Computed values

tetragonal InYAl$_{2}$N$_{4}$ (space group P$\bar{4}$2m) by SevenNet-0 (machine-learned potential) → shear modulus (Hill average) 56.97 GPa, Young's modulus (Hill average) 151.2 GPa, elastic constant C11 192.4 GPa, elastic constant C12 121.1 GPa, elastic constant C13 120.1 GPa, elastic constant C33 206.6 GPa
spinel MgAl$_{2}$S$_{4}$ by SevenNet-0 (machine-learned potential) → shear modulus (Hill average) 32.25 GPa, Young's modulus (Hill average) 85.08 GPa, elastic constant C11 102.2 GPa, elastic constant C12 66.39 GPa, elastic constant C44 47.77 GPa
rhombohedral InPNi$_{2}$O$_{6}$ (space group R3) by CHGNet 0.3.0 (machine-learned potential) → shear modulus (Hill average) 51.63 GPa, Young's modulus (Hill average) 141.2 GPa, elastic constant C11 266.6 GPa, elastic constant C12 159.7 GPa, elastic constant C13 123.7 GPa, elastic constant C33 253.7 GPa
rhombohedral PbHfO$_{2}$F$_{2}$ (space group R3m) by SevenNet-l3i5 (machine-learned potential) → shear modulus (Hill average) 38.68 GPa, Young's modulus (Hill average) 102.6 GPa, elastic constant C11 150.2 GPa, elastic constant C12 88.14 GPa, elastic constant C13 65.67 GPa, elastic constant C33 146.7 GPa